We ran PBEsol on r2SCAN geometries on one impact of a neutral 30 eV Ar atom on graphite(0001) surface (incident along the normal, aimed at a point 0.1 Å from the middle of the widest gap between the top atoms, on a line that passes 1.32 Å from C at the top and 1.36 Å from C at the top, slab at 0 K, at the moment of the greatest force on the projectile) (remark: not checked against measurements; one trajectory, not a mean) and found that its potential energy with respect to the substrate at rest and the projectile at infinite separation is 15.41 eV. We ran PBE0-D3(BJ)/SMD//B3LYP-D4 on the aqueous cleavage of the Si-O bond of SiF3-OSiH3 (a cluster model of SiO2) by water (helped by H3PO4) (3 further explicit waters, etchant at 1 mol/L, associative path) (remark: this method missed its lab check) and found that its Gibbs free energy of the reactant complex relative to the separated reactants at 25 °C is 22.0 kJ/mol, its ΔG$_{TS1}$ relative to the sum of the isolated reactants (Si–O bond making, T = 25 °C) is 41.1 kJ/mol, its relative Gibbs energy of intermediate 1 (adduct, 25 °C, separated reactants = 0) is 17.6 kJ/mol, its Gibbs free energy change from the separated reactants to the second intermediate, an adduct, at 25 °C is 26.0 kJ/mol, its free energy of adduct intermediate IM3 with respect to the isolated reactants at 25 °C is 27.5 kJ/mol and its fourth transition-state free energy with respect to infinitely separated reactants (silicon–oxygen bond cleavage, 25 °C) is 47.2 kJ/mol. When the cleavage of the Ga–O bond in the Ga(OH)$_2$(H$_2$O)–OSn(OH)$_3$ cluster (a model of In, Ga, Zn or Sn oxide, e.g. IGZO or ITO) by aqueous HF (3 further explicit waters, etchant at 1 mol/L, a path on which the metal first binds the new group) is calculated with ωB97M-V/SMD//B3LYP-D4 (remark: this method missed its lab check; includes the metal's uptake of water; the metal may hold too few waters; forms with a further bridge, which can be much lower, were left out), the electronic energy of the pre-reaction complex with respect to the separated reactants is -95.7 kJ/mol, the electronic energy of the first transition structure (Ga–F formation accompanied by H transfer) measured from the reactants at infinite separation is -87.9 kJ/mol, the ΔE$_{el}$ of the intermediate vs. separated reactants (scissile bond intact, new non-aqua ligand on the metal) is -153.2 kJ/mol, the relative electronic energy of TS2 (Ga-O scission, separated reactants as zero) is -116.4 kJ/mol and the ΔE$_{el}$(separated reactants → product complex) is -125.5 kJ/mol. We ran DFT (r2SCAN) on a Ti vacancy in a stack of amorphous HfO2 between Ti3AlC(001) electrodes (in the electrode's outer plane at interface 1, at a site bonded to 4 Al + 1 C + 1 O, 7.2×10¹³ per cm²) (remark: one site in one model; includes a wider rearrangement of the stack; far spins add noise; not checked against measurements) and found that its formation energy at the electrode's Fermi level (against hcp Ti) is 2.75 eV.